Relaxed structures from a DFT study of a Si vacancy near the interface of HfO2/SiO2 on Si(110)

They can include metastable forms and reference structures, such as a clean host or a free molecule. Learned potentials proposed many of the starting structures, and made any amorphous part.

A periodic cell (H4Hf34O130Si121, charge +1, net moment 1 μB), relaxed in r2SCAN:
289
Lattice="10.8885 0 0 0 11.549 0 -0.6497 0.8591 35.8661" pbc="T T T"
H 10.838 3.916 0.145
Si 2.405 5.884 0.247
Si 2.534 9.913 0.212
Si 1.186 7.944 0.304
Si 6.808 8.008 0.291
Si 6.791 4.018 0.38
Si 8.109 6.004 0.364
Si 7.94 10.096 0.355
Si 1.247 0.294 0.546
Si 2.592 2.211 0.524
Si 6.535 0.464 0.565
Si 8.173 2.14 0.565
Si 1.166 4.039 1.012
Si 3.994 6.037 2.054
Si 5.349 7.984 2.156
Si 3.875 9.841 2.187
Si 5.387 4.125 2.289
Si 10.74 7.947 2.278
Si 9.342 9.89 2.28
Si 5.18 0.221 2.416
Si 10.773 0.21 2.435
Si 3.967 2.247 2.388
Si 9.436 5.961 2.379
Si 9.501 2.183 2.5
Si -0.052 4.073 3.083
Si 2.682 6.106 4.041
Si 6.609 7.955 4.144
Si 6.621 0.194 4.243
Si 7.952 2.113 4.242
Si 6.681 4.103 4.232
Si 7.99 6.054 4.205
Si 1.191 7.924 4.193
Si 2.602 9.806 4.185
Si 8.011 9.835 4.213
Si 1.234 0.197 4.294
Si 2.637 2.053 4.269
Si 10.717 4.038 5.784
Si 5.279 0.199 6.145
Si 9.352 2.135 6.121
Si 5.301 4.093 6.124
Si 3.911 5.993 6.061
Si 9.376 5.994 6.079
Si 5.283 7.911 6.072
Si 10.75 7.901 6.132
Si 3.927 9.834 6.129
Si 9.366 9.821 6.14
Si 10.718 0.204 6.152
Si 3.944 2.177 6.173
Si 1.192 4.064 7.872
Si 1.225 0.209 8.014
Si 6.646 4.07 8.049
Si 2.566 5.972 8.008
Si 8.022 5.979 8.009
Si 1.227 7.917 8.045
Si 6.627 7.893 7.992
Si 7.977 9.819 8.049
Si 6.639 0.229 8.058
Si 2.56 2.15 8.051
Si 8.015 2.155 8.077
Si 2.58 9.836 8.063
Si -0.151 4.081 9.909
Si 9.421 6.005 9.879
Si 5.252 7.88 9.912
Si 10.696 11.739 9.852
Si 9.409 2.14 9.981
Si 3.885 2.159 10.004
Si 5.312 4.039 9.99
Si 3.903 5.931 9.988
Si -0.138 7.93 9.952
Si 3.924 9.835 10.015
Si 9.347 9.83 9.967
Si 5.271 11.773 9.97
Si 6.704 7.875 11.746
Si 1.126 11.738 11.731
Si 2.36 2.181 11.824
Si 6.854 4.03 11.795
Si 8.098 5.997 11.777
Si 2.543 5.945 11.948
Si 1.248 7.88 11.857
Si 8.028 9.828 11.932
Si 6.672 11.787 11.853
Si 8.121 2.074 11.96
Si 1.017 4.082 12.026
Si 2.534 9.852 11.958
Si 5.364 4.103 13.515
Si 5.148 0.456 13.606
Si 3.815 2.353 13.579
Si 5.388 8.005 13.652
Si 4.114 9.929 13.742
Si -0.121 11.716 13.688
Si 4.061 6.012 13.777
Si 9.282 6.007 13.789
Si -0.064 7.785 13.772
Si 9.499 9.69 13.835
Si 9.23 1.9 14.101
Si 10.437 4 14.123
O 1.251 11.861 14.645
H 5.849 0.75 14.858
H 8.282 6.224 14.871
O 6.387 8.323 14.911
O 3.264 2.793 15.102
O 5.615 3.958 15.181
O 0.856 7.793 15.165
O 3.49 5.482 15.263
O 8.771 9.326 15.274
O 8.243 1.474 15.374
O 3.886 9.689 15.363
O 0.259 4.237 15.619
Si 4.088 4.038 15.831
Si 7.281 9.221 15.914
O 6.848 10.784 16.06
Si 1.264 11.531 16.221
O 0.442 10.143 16.345
Si 7.615 0.573 16.605
Si 0.932 8.613 16.553
Si 3.457 9.904 16.89
O 2.712 11.347 16.9
O 0.507 1.141 16.986
Si -0.123 4.5 17.167
O 2.426 8.673 17.174
O 9.408 5.382 17.322
O 7.178 8.482 17.326
O 4.032 3.923 17.415
O 6.529 1.403 17.499
O 8.791 11.633 17.608
O -0.053 8.015 17.654
O 10.42 3.16 17.997
O 1.069 5.249 17.97
O 4.538 9.919 18.092
Si 0.477 1.921 18.38
O 7.051 5.875 18.608
Si 8.642 5.746 18.68
O 1.936 2.304 18.987
Si 6.51 1.791 19.087
O 8.982 7.322 19.136
Hf 6.849 7.922 19.165
Si 10.48 7.996 19.213
O 7.307 3.156 19.315
Hf 3.65 3.705 19.34
Hf 9.118 11.126 19.477
O -0.114 1.006 19.616
Si 1.254 5.538 19.581
O 4.772 7.892 19.644
Si 4.226 9.469 19.645
O 5.002 2.045 19.727
O 2.839 5.569 19.824
O 7.256 0.6 19.945
O 10.38 9.438 19.941
O 7.712 9.613 19.855
O 0.591 6.979 19.964
O 8.998 4.976 20.062
O 2.728 9.789 20.106
O 0.578 4.358 20.45
O 5.025 4.767 20.485
Hf 7.001 4.537 20.707
O 5.226 10.107 20.741
O 6.707 6.708 20.989
Hf 1.612 1.454 21.057
O 2.996 2.948 21.125
Hf 4.491 6.626 21.404
O 9.035 11.286 21.513
Hf 6.913 10.751 21.589
O 3.179 12.019 21.769
Hf 10.1 4.649 21.903
Hf 4.591 2.095 21.971
O 6.395 3.045 22.038
O 3.089 7.951 21.999
O 0.724 11.187 21.97
O 9.551 7.431 22.063
Hf 2.492 9.985 22.123
Hf 9.998 9.419 22.206
O 8.08 5.013 22.512
O 7.796 9.195 22.567
O 5.663 11.998 22.611
O 9.45 2.859 22.661
O 1.019 2.147 22.815
O 3.403 5.56 22.782
Hf 7.74 7.115 22.791
O 0.948 8.769 22.927
O 0.524 5.535 22.974
O 5.608 7.389 23.084
Hf 10.141 0.865 23.216
Hf 1.784 6.967 23.438
O 3.756 2.873 23.712
Hf 7.585 2.9 23.73
O 3.791 10.007 23.74
O 8.24 0.966 23.886
O 9.786 10.47 23.869
O 5.981 4.677 24.424
Hf 4.014 4.818 24.521
Hf 4.882 8.477 24.605
O 6.296 10.111 24.607
Hf 4.983 11.663 24.561
Hf 1.908 2.274 24.731
O 8.338 6.745 24.738
O 6.049 1.871 24.773
O 3.331 7.109 24.821
O 0.189 1.118 24.999
O 3.137 0.747 25.246
O 2.079 4.258 25.26
O 0.682 6.795 25.349
Hf 8.289 10.527 25.391
O 7.962 3.512 25.628
Hf 7.155 5.441 25.99
O 5.862 7.069 25.985
O 9.757 9.235 26.005
Hf 9.801 7.349 26.106
O 8.866 12.012 26.487
O 3.887 5.402 26.64
O 4.517 9.224 26.59
O 5.294 11.796 26.625
Hf 6.448 2.339 26.719
Hf 1.747 5.662 26.79
O 1.595 2.022 26.871
O 7.382 9.775 27.039
Hf -0.107 12.035 27.042
O 4.398 2.551 27.165
O 8.584 6.133 27.311
Hf 3.258 0.772 27.389
O 6.223 4.275 27.376
O 1.737 10.814 27.387
Hf 4.462 7.323 27.451
O 0.14 4.643 27.553
O 2.449 7.535 27.606
Hf 5.751 10.181 27.899
O -0.121 7.393 27.974
Hf 1.117 9.015 28.277
Hf 4.395 4.16 28.406
O -0.424 1.72 28.485
O 6.786 1.692 28.528
O 2.458 4.538 28.462
O -0.513 10.419 28.483
Hf 1.036 3.022 28.681
O 5.365 8.487 28.936
Hf 9.771 5.654 28.951
O 4.901 6.04 29.022
O 4.302 11.411 28.995
O 2.637 1.813 29.238
O 7.997 11.29 29.586
O 8.254 4.604 29.711
Si 9.451 10.608 29.807
Si 7.291 1.159 29.951
O 0.204 4.328 30.122
O 1.682 8.9 30.111
O 4.656 3.274 30.325
O 9.098 9.151 30.312
Hf 4.101 1.116 30.555
O 8.341 2.17 30.626
O 9.752 6.729 30.622
Hf 5.347 7.2 30.626
O 6.025 0.899 30.917
O -0.56 11.438 30.88
Si 8.165 3.726 31.055
O 7.212 7.467 31.094
Si 8.771 7.859 31.195
O 3.959 8.355 31.376
Si 2.368 8.442 31.522
O 0.415 2.277 31.594
Si 0.047 3.865 31.682
Si 5.179 4.038 31.709
O 4.808 5.583 31.704
O 6.779 3.884 31.866
O 1.774 7.01 32.006
Si -0.261 0.879 32.099
O 9.387 4.063 32.096
O 3.256 11.776 32.092
O 1.092 4.594 32.683
O 9.052 8.288 32.736
O 1.994 9.489 32.69
O 9.268 1.161 32.932
O 4.419 3.146 32.861
Si 2.252 11.024 33.106
O 0.813 11.751 33.09
Si 1.266 6.116 33.237
O -0.2 6.519 33.766
Si 9.597 7.646 34.084
Si 8.993 1.245 34.506
Si 4.361 3.157 34.48
O 2.223 6.289 34.568
O 2.742 10.989 34.673
O 8.413 6.909 34.904
H 5.302 8.733 34.94
O 8.234 11.423 34.948
O 8.169 2.577 34.955
O 2.821 3.209 34.995
O 5.156 4.497 34.97
O -0.611 8.82 34.979
O 5.045 1.8 35.076
O -0.46 1.391 35.201

A periodic cell (H4Hf34O130Si121, charge +1, net moment 1 μB), relaxed in r2SCAN:
289
Lattice="10.8885 0 0 0 11.549 0 -0.6497 0.8591 35.8661" pbc="T T T"
Si 2.435 5.885 0.149
Si 6.747 8.015 0.249
Si 2.587 9.904 0.25
Si 6.794 3.997 0.338
Si 8.05 6.036 0.267
Si 1.213 7.947 0.307
Si 7.93 10.077 0.335
Si 6.532 0.419 0.529
Si 8.136 2.089 0.525
Si 2.613 2.176 0.473
Si 1.264 0.262 0.565
Si 1.137 3.983 0.56
Si 3.978 6.007 2.039
Si 5.351 7.948 2.174
Si 3.941 9.853 2.231
Si 5.399 4.108 2.271
Si 9.362 6.021 2.272
Si 10.744 7.958 2.269
Si 9.341 9.893 2.274
Si 5.237 0.268 2.424
Si 9.467 2.143 2.438
Si 3.97 2.225 2.372
Si 10.786 0.207 2.451
Si 10.718 4.099 2.47
Si 2.635 6.037 4.041
Si 2.562 2.196 4.248
Si 6.699 4.11 4.234
Si 8.055 6.023 4.221
Si 1.21 7.934 4.189
Si 6.639 7.92 4.172
Si 2.591 9.834 4.185
Si 7.997 9.851 4.216
Si 1.268 0.225 4.303
Si 6.695 0.273 4.279
Si 8.092 2.209 4.333
Si 1.265 4.157 4.316
Si 3.94 2.174 6.141
Si 5.303 4.09 6.127
Si 3.879 5.971 6.052
Si 5.268 7.884 6.092
Si 10.732 7.982 6.12
Si 3.942 9.828 6.124
Si 9.345 9.889 6.143
Si 5.297 0.205 6.166
Si 10.741 0.257 6.159
Si 9.418 6.044 6.159
Si 9.544 2.297 6.284
Si 0.132 4.293 6.373
Si 2.316 5.763 7.855
Si 8.002 5.987 8.033
Si 1.19 7.868 8.029
Si 6.591 7.884 8.02
Si 1.204 11.718 8.042
Si 6.651 0.237 8.073
Si 2.661 1.995 8.079
Si 8.038 2.165 8.114
Si 6.639 4.062 8.061
Si 2.6 9.777 8.065
Si 7.96 9.809 8.063
Si 3.733 5.814 9.91
Si 9.43 5.981 9.887
Si 5.153 7.788 9.89
Si 10.679 11.698 9.887
Si 9.384 2.094 10.046
Si 5.281 4.022 9.988
Si -0.14 7.905 9.965
Si 3.898 9.795 10.036
Si 9.324 9.792 9.978
Si 5.259 11.725 9.969
Si 3.867 2.141 10.059
Si 10.667 4.03 10.217
Si 6.639 7.8 11.73
Si 6.824 3.996 11.802
Si 8.094 5.946 11.795
Si 1.102 11.703 11.766
Si 2.332 2.144 11.875
Si 1.225 7.847 11.882
Si 7.974 9.761 11.921
Si 6.631 11.737 11.87
Si 8.072 2.025 12.004
Si 2.511 5.906 11.966
Si 2.511 9.818 11.983
Si 1.001 4.051 12.207
Si 5.347 4.071 13.534
Si 5.126 0.407 13.633
Si 3.807 2.311 13.614
Si 5.371 7.964 13.669
Si -0.169 11.684 13.706
Si 4.045 5.978 13.786
Si 9.266 5.968 13.817
Si -0.097 7.762 13.794
Si 9.445 9.653 13.838
Si 4.088 9.887 13.766
Si 9.189 1.875 14.138
Si 10.425 3.963 14.209
O 1.2 11.827 14.664
H 5.852 0.695 14.872
H 8.252 6.191 14.887
O 6.373 8.302 14.919
O 3.256 2.759 15.133
O 5.598 3.937 15.201
O 0.816 7.803 15.189
O 3.462 5.449 15.266
O 8.743 9.304 15.291
O 8.208 1.448 15.409
O 3.87 9.64 15.386
O 0.243 4.206 15.694
Si 4.07 4.016 15.853
Si 7.256 9.195 15.94
O 6.825 10.757 16.102
Si 1.233 11.523 16.245
O 0.401 10.144 16.4
Si 7.592 0.548 16.644
Si 0.894 8.612 16.585
Si 3.433 9.885 16.908
O 2.694 11.332 16.892
O 0.504 1.156 17.003
Si -0.142 4.488 17.234
O 2.391 8.666 17.2
O 7.153 8.448 17.345
O 4.015 3.918 17.437
O 9.393 5.376 17.36
O 6.509 1.385 17.533
O 8.779 11.62 17.635
O -0.08 8.001 17.686
O 1.056 5.246 18.015
O 10.401 3.151 18.063
O 4.513 9.912 18.108
Si 0.473 1.914 18.411
O 7.038 5.871 18.642
Si 8.627 5.746 18.717
O 1.931 2.303 19.013
Si 6.501 1.791 19.117
O 8.968 7.32 19.175
Hf 6.837 7.921 19.2
Si 10.466 7.992 19.249
O 7.295 3.158 19.334
Hf 3.645 3.71 19.369
Hf 9.114 11.121 19.506
O -0.108 0.985 19.639
Si 1.25 5.542 19.624
O 4.761 7.896 19.671
Si 4.216 9.474 19.669
O 4.993 2.047 19.755
O 2.836 5.576 19.854
O 7.704 9.614 19.871
O 7.254 0.604 19.976
O 0.584 6.983 20
O 10.373 9.437 19.971
O 8.992 4.974 20.094
O 2.72 9.799 20.133
O 0.576 4.362 20.492
O 5.019 4.769 20.511
Hf 6.995 4.537 20.734
O 5.224 10.115 20.753
O 6.7 6.71 21.015
Hf 1.61 1.454 21.083
O 2.991 2.953 21.148
Hf 4.485 6.631 21.432
O 9.029 11.285 21.538
Hf 6.907 10.756 21.616
O 3.177 12.025 21.797
Hf 10.095 4.661 21.938
Hf 4.588 2.102 21.997
O 3.086 7.96 22.024
O 0.72 11.193 21.998
O 6.393 3.047 22.061
O 9.548 7.431 22.091
Hf 9.994 9.423 22.238
Hf 2.488 9.991 22.152
O 8.072 5.017 22.54
O 7.793 9.196 22.587
O 5.66 12.004 22.633
O 9.45 2.869 22.687
O 1.018 2.157 22.834
O 3.4 5.569 22.807
Hf 7.736 7.117 22.82
O 0.522 5.542 23.009
O 0.945 8.776 22.955
O 5.606 7.397 23.107
Hf 10.14 0.875 23.241
Hf 1.783 6.975 23.468
O 3.759 2.889 23.732
Hf 7.584 2.912 23.754
O 3.79 10.017 23.764
O 8.238 0.976 23.904
O 9.784 10.482 23.895
O 5.988 4.686 24.449
Hf 4.022 4.833 24.546
Hf 4.886 8.49 24.628
O 6.299 10.123 24.628
Hf 4.98 11.675 24.586
Hf 1.911 2.294 24.749
O 6.053 1.88 24.797
O 8.345 6.747 24.761
O 3.337 7.119 24.843
O 0.192 1.139 25.017
O 3.138 0.769 25.263
O 2.085 4.277 25.279
O 0.688 6.816 25.372
Hf 8.287 10.546 25.421
O 7.97 3.523 25.65
Hf 7.164 5.451 26.019
O 5.872 7.084 26.004
O 9.743 9.242 26.024
Hf 9.805 7.358 26.133
O 8.872 12.04 26.502
O 4.52 9.239 26.607
O 5.286 11.81 26.644
Hf 6.46 2.347 26.743
O 3.9 5.416 26.657
Hf 1.756 5.681 26.811
O 1.602 2.049 26.889
O 7.383 9.816 27.075
Hf -0.102 12.069 27.059
O 4.41 2.569 27.18
O 8.588 6.15 27.339
Hf 3.264 0.798 27.413
O 6.24 4.281 27.405
O 1.749 10.842 27.383
Hf 4.47 7.339 27.469
O 0.148 4.67 27.572
O 2.457 7.551 27.617
Hf 5.743 10.203 27.925
O -0.114 7.42 27.998
Hf 1.133 9.049 28.269
Hf 4.405 4.18 28.419
O 6.81 1.672 28.538
O -0.42 1.753 28.501
O 2.466 4.562 28.481
O -0.494 10.457 28.479
Hf 1.046 3.048 28.702
O 5.37 8.502 28.948
Hf 9.784 5.682 28.981
O 4.912 6.057 29.037
O 4.308 11.438 29.02
O 2.649 1.841 29.261
O 8.033 11.305 29.643
O 8.266 4.632 29.737
Si 9.495 10.637 29.823
Si 7.314 1.172 29.974
O 0.207 4.348 30.136
O 1.747 8.994 30.086
O 4.696 3.298 30.318
O 9.173 9.163 30.301
Hf 4.119 1.144 30.585
O 8.356 2.196 30.64
Hf 5.369 7.218 30.641
O 9.765 6.745 30.661
O 6.042 0.92 30.933
O -0.492 11.463 30.879
Si 8.186 3.749 31.079
O 7.234 7.515 31.077
Si 8.793 7.899 31.203
O 4.007 8.407 31.382
Si 2.413 8.495 31.491
O 0.445 2.307 31.624
Si 0.067 3.894 31.7
Si 5.205 4.053 31.711
O 4.83 5.597 31.72
O 6.802 3.907 31.893
O 1.813 7.039 31.885
Si -0.216 0.894 32.112
O 9.408 4.081 32.121
O 3.294 11.779 32.115
O 1.118 4.654 32.669
O 9.033 8.367 32.74
O 2.014 9.498 32.69
O 4.439 3.113 32.822
O 9.3 1.143 32.932
Si 2.286 11.028 33.128
O 0.857 11.773 33.106
Si 1.312 6.198 33.155
O -0.145 6.643 33.674
Si 9.623 7.716 34.068
Si 4.372 3.089 34.443
Si 9.003 1.193 34.504
O 2.304 6.416 34.451
O 2.771 10.975 34.695
O 8.188 2.534 34.939
O 2.829 3.107 34.932
O 8.466 6.93 34.886
H 5.179 8.843 34.937
O 8.226 11.372 34.916
O 5.05 1.726 35.023
O 5.137 4.439 34.953
O -0.589 8.875 34.983
O -0.464 1.302 35.23
H -0.486 4.655 35.312

A periodic cell (H4Hf34O130Si121, charge +1, net moment 1 μB), relaxed in r2SCAN:
289
Lattice="10.8885 0 0 0 11.549 0 -0.6497 0.8591 35.8661" pbc="T T T"
Si 2.377 5.859 0.218
Si 2.539 9.887 0.233
Si 8.032 6.012 0.301
Si 1.177 7.927 0.31
Si 6.71 7.983 0.292
Si 6.756 3.991 0.366
Si 7.879 10.067 0.361
Si 8.117 2.091 0.542
Si 2.56 2.178 0.504
Si 1.226 0.253 0.557
Si 6.484 0.43 0.561
Si 1.091 3.99 0.774
Si 3.901 5.963 2.123
Si 5.284 7.915 2.197
Si 3.874 9.824 2.219
Si 5.341 4.083 2.288
Si 9.372 5.986 2.296
Si 10.736 7.936 2.285
Si 9.344 9.875 2.261
Si 5.141 0.238 2.425
Si 3.884 2.225 2.429
Si 10.773 0.197 2.457
Si 9.456 2.134 2.453
Si 10.715 4.079 2.752
Si 6.628 0.181 4.233
Si 7.967 2.115 4.246
Si 6.655 4.074 4.231
Si 2.578 5.981 4.184
Si 7.999 5.999 4.182
Si 1.208 7.915 4.202
Si 6.617 7.934 4.158
Si 2.577 9.817 4.198
Si 8.011 9.82 4.193
Si 1.252 0.209 4.311
Si 2.51 2.202 4.354
Si 1.164 4.143 4.761
Si 5.308 0.179 6.15
Si 5.293 4.074 6.136
Si 3.963 6.022 6.095
Si 9.298 6.12 6.105
Si -0.108 7.904 6.142
Si 5.313 7.921 6.092
Si 3.937 9.827 6.127
Si 9.339 9.815 6.142
Si 10.735 0.185 6.159
Si 9.287 2.033 6.175
Si 3.981 2.12 6.159
Si 1.232 4.081 7.76
Si 1.232 0.204 8.025
Si 2.574 2.141 8.014
Si 2.596 5.98 8.015
Si 8.016 5.958 8.038
Si 6.632 7.906 8.012
Si 6.629 0.195 8.076
Si 7.993 2.125 8.114
Si 6.637 4.049 8.056
Si 1.243 7.919 8.065
Si 2.597 9.835 8.066
Si 7.995 9.811 8.078
Si -0.134 4.072 9.834
Si 9.438 5.999 9.886
Si 5.255 7.875 9.932
Si 10.707 11.733 9.863
Si 9.421 2.134 9.983
Si 3.869 2.165 10.002
Si 5.309 4.035 9.997
Si 3.904 5.927 10.016
Si -0.125 7.926 9.967
Si 3.918 9.83 10.031
Si 9.364 9.824 9.986
Si 5.255 11.765 9.976
Si 1.131 11.734 11.743
Si 2.36 2.178 11.828
Si 6.855 4.027 11.8
Si 8.105 5.99 11.781
Si 6.713 7.872 11.758
Si 1.25 7.872 11.876
Si 8.031 9.831 11.941
Si 6.673 11.794 11.852
Si 8.131 2.078 11.963
Si 1.017 4.079 11.998
Si 2.543 5.938 11.966
Si 2.533 9.844 11.977
Si 5.368 4.102 13.524
Si 5.152 0.46 13.611
Si 3.817 2.356 13.585
Si 5.395 8.003 13.663
Si -0.117 11.717 13.698
Si 4.065 6.01 13.792
Si 9.276 6.005 13.796
Si -0.068 7.781 13.786
Si 9.499 9.692 13.848
Si 4.122 9.93 13.751
Si 9.229 1.898 14.108
Si 10.433 4 14.123
O 1.253 11.874 14.654
H 5.85 0.756 14.865
H 8.272 6.216 14.876
O 6.393 8.322 14.922
O 3.267 2.795 15.107
O 5.621 3.953 15.189
O 0.852 7.785 15.177
O 3.5 5.482 15.278
O 8.774 9.329 15.287
O 8.245 1.475 15.382
O 3.9 9.692 15.373
O 0.256 4.241 15.619
Si 4.095 4.035 15.842
Si 7.282 9.224 15.926
O 6.848 10.788 16.066
Si 1.268 11.534 16.229
O 0.45 10.142 16.339
Si 7.617 0.575 16.616
Si 0.935 8.614 16.561
Si 3.463 9.906 16.899
O 2.717 11.348 16.905
O 0.506 1.135 17.001
Si -0.123 4.504 17.169
O 2.431 8.674 17.177
O 9.408 5.386 17.326
O 7.178 8.488 17.338
O 4.038 3.917 17.424
O 6.532 1.405 17.509
O 8.792 11.632 17.617
O -0.049 8.026 17.666
O 10.423 3.162 17.996
O 1.068 5.255 17.972
O 4.541 9.923 18.102
Si 0.478 1.925 18.39
O 7.053 5.881 18.615
Si 8.643 5.751 18.687
O 1.938 2.308 18.995
Si 6.512 1.795 19.098
O 8.985 7.327 19.142
Hf 6.852 7.927 19.179
Si 10.482 8 19.225
O 7.308 3.161 19.323
Hf 3.654 3.709 19.351
Hf 9.119 11.13 19.488
O -0.115 1.014 19.627
Si 1.254 5.539 19.584
O 5.004 2.049 19.738
O 4.774 7.898 19.655
Si 4.229 9.475 19.657
O 2.839 5.571 19.825
O 7.715 9.617 19.867
O 7.259 0.604 19.955
O 0.592 6.981 19.971
O 10.382 9.443 19.953
O 9 4.98 20.068
O 2.731 9.796 20.115
O 0.578 4.359 20.453
O 5.027 4.774 20.493
Hf 7.003 4.542 20.715
O 5.23 10.112 20.751
O 6.711 6.714 20.998
Hf 1.613 1.459 21.067
O 2.998 2.953 21.133
Hf 4.494 6.633 21.416
O 9.037 11.29 21.523
Hf 6.916 10.757 21.603
O 3.18 12.025 21.779
Hf 10.103 4.652 21.909
Hf 4.592 2.1 21.982
O 6.396 3.051 22.047
O 3.09 7.957 22.007
O 0.726 11.194 21.979
O 9.553 7.438 22.072
Hf 2.494 9.991 22.133
Hf 10 9.426 22.218
O 8.083 5.019 22.518
O 7.799 9.201 22.58
O 5.663 12.003 22.621
O 9.451 2.865 22.669
O 1.02 2.155 22.822
O 3.405 5.566 22.79
Hf 7.744 7.119 22.801
O 0.95 8.776 22.937
O 0.526 5.539 22.978
O 5.611 7.395 23.092
Hf 10.142 0.872 23.225
Hf 1.784 6.972 23.446
O 3.757 2.882 23.721
Hf 7.585 2.905 23.739
O 3.792 10.013 23.75
O 8.239 0.971 23.889
O 9.79 10.478 23.881
O 5.982 4.683 24.432
Hf 4.015 4.826 24.53
Hf 4.884 8.483 24.615
O 6.297 10.117 24.617
Hf 4.982 11.669 24.573
Hf 1.909 2.283 24.74
O 8.34 6.744 24.746
O 6.05 1.876 24.783
O 3.334 7.114 24.827
O 0.189 1.131 25.007
O 3.137 0.756 25.255
O 2.079 4.266 25.269
O 0.684 6.8 25.356
Hf 8.288 10.531 25.403
O 7.962 3.517 25.637
Hf 7.156 5.445 26.001
O 5.864 7.075 25.993
O 9.75 9.233 26.012
Hf 9.802 7.348 26.117
O 8.868 12.021 26.491
O 3.888 5.409 26.648
O 4.518 9.23 26.598
O 5.29 11.803 26.635
Hf 6.448 2.343 26.73
Hf 1.747 5.67 26.801
O 1.596 2.032 26.88
Hf -0.107 12.048 27.049
O 7.38 9.79 27.054
O 4.398 2.558 27.174
O 8.582 6.137 27.323
Hf 3.257 0.781 27.401
O 6.224 4.278 27.385
O 1.738 10.824 27.386
Hf 4.463 7.33 27.46
O 0.139 4.651 27.564
O 2.45 7.542 27.61
Hf 5.747 10.19 27.913
O -0.118 7.397 27.983
Hf 1.117 9.026 28.275
Hf 4.395 4.168 28.413
O -0.427 1.732 28.492
O 6.791 1.691 28.535
O 2.457 4.546 28.472
O -0.51 10.434 28.483
Hf 1.035 3.031 28.691
O 5.363 8.493 28.945
Hf 9.768 5.659 28.966
O 4.902 6.046 29.03
O 4.3 11.42 29.007
O 2.633 1.818 29.252
O 8.004 11.299 29.605
O 8.248 4.613 29.725
Si 9.458 10.617 29.813
Si 7.292 1.165 29.963
O 0.194 4.325 30.135
O 1.696 8.929 30.103
O 4.66 3.279 30.323
O 9.105 9.151 30.294
Hf 4.097 1.122 30.573
O 8.337 2.179 30.64
O 9.748 6.734 30.635
Hf 5.346 7.204 30.637
O 6.022 0.905 30.924
O -0.544 11.435 30.888
Si 8.158 3.734 31.07
O 7.211 7.478 31.097
Si 8.769 7.873 31.195
O 3.964 8.368 31.381
Si 2.371 8.456 31.514
O 0.399 2.28 31.626
Si 0.037 3.869 31.699
Si 5.172 4.039 31.713
O 4.801 5.584 31.712
O 6.771 3.889 31.879
O 1.773 7.016 31.965
Si -0.263 0.871 32.117
O 9.377 4.073 32.112
O 3.257 11.772 32.108
O 1.083 4.614 32.687
O 9.045 8.328 32.73
O 1.986 9.488 32.691
O 4.404 3.123 32.843
O 9.253 1.119 32.94
Si 2.252 11.02 33.121
O 0.817 11.755 33.109
Si 1.266 6.145 33.214
O -0.199 6.566 33.735
Si 9.581 7.672 34.077
Si 8.943 1.176 34.509
Si 4.34 3.112 34.465
O 2.239 6.336 34.53
O 2.738 10.969 34.689
O 8.134 2.523 34.944
O 8.387 6.922 34.874
O 8.145 11.364 34.92
O 5.018 1.749 35.049
O 2.803 3.153 34.981
O 5.122 4.456 34.959
O -0.634 8.83 34.997
H 5.173 8.783 34.956
O -0.527 1.274 35.242
H 10.221 4.7 35.647
